Calculated properties

Compound, Space group, Theory, Remark, Formation energy from the elements [eV atom⁻¹], experimental value
TaIrNi, Imm2, DFT-HSE06, -, -0.52, -
MgCdGe2BiAs3, "P1, No. 1", DFT (LDA), -, -0.07, -
Ni8SnGe, C2/m, DFT-PBEsol, -, 0.00, -
Sc2SnSe4, "Fd-3m, No. 227", PET-MAD-S 1.6 (machine-learned potential), -, -1.46, -
Cd4ZnO5, I4, DFT-r2SCAN, -, -1.28, -
ordered ScP0.25Sb0.75, "Cmmm, No. 65", DFT-r2SCAN, -, -1.22, -
Al2CF2, P-3m1, DFT (LDA), -, -1.88, -
KRbCdZn2Se4, "Cm, No. 8", DFT-r2SCAN, -, -1.03, -
Cr10MnCu, "C2/m, No. 12", DFT-PBEsol, -, 0.11, -
ScPtZn, "P-62m, No. 189", DFT-HSE06, -, -1.02, -
AgIn, P-1, DFT-HSE06, doubtful: it includes the strain energy of another functional's geometry, -0.03, -
Ba2LaBiO6, "Fm-3m, No. 225", DFT-r2SCAN, -, -2.62, -
ordered CuAlTe1.5Se0.5, "C2, No. 5", PET-MAD-S 1.6 (machine-learned potential), -, -0.50, -
In4GeSb2S, I-42m, mBEEF, -, -0.21, -
FeRuRhGe, "F-43m, No. 216", vdW-DF2, -, -0.06, -
ordered In0.25Ga0.75As, "Amm2, No. 38", PET-OMAD-S+D3(BJ) (machine-learned potential), -, -0.21, -
Ag2ZnSiO4, "I-42m, No. 121", DFT-HSE06, -, -1.48, -
MgBeZnTe3, "P3m1, No. 156", DFT-PBEsol, -, -0.47, -
Fe3PtCo2, "Cmmm, No. 65", DFT-PBEsol, -, -0.02, -
Ta2C, Fd-3m, rMS-RPBEl, -, -0.46, "Ta2C (P-3m1): formation enthalpy -51 kcal/mol, or -0.737 eV/atom (298 K)"
KTlCu2Br2Cl2, "C2, No. 5", DFT-PBEsol, -, -0.89, -
Pb3Si5, "Pmm2, No. 25", DFT-r2SCAN, -, 0.31, -
Cd2Zr2Zn, "I4/mmm, No. 139", DFT (LDA), -, -0.23, -
HfZrCN, "I4_1md, No. 109", DFT-HSE06, -, -1.50, -
Mg2NaInSe4, "Cm, No. 8", DFT-HSE06, -, -1.14, -
Cd6SeTe5, "P3m1, No. 156", PET-OMat-S (machine-learned potential), -, -0.48, -
Y2ZrScP2, Immm, WC, -, -1.16, -
Ba3MgAg2, "P4/mmm, No. 123", MS0, -, -0.17, -
K2Li2SnSe4, C2/m, DFT-HSE06, -, -1.06, -
TeSe3O8, "C2, No. 5", MS-B86bl, -, -0.63, -
Cs2InBiIBr5, "P1, No. 1", DFT-PBEsol, -, -1.28, -
Ta2W3Ru2, "R-3m, No. 166", DFT-PBEsol, -, -0.02, -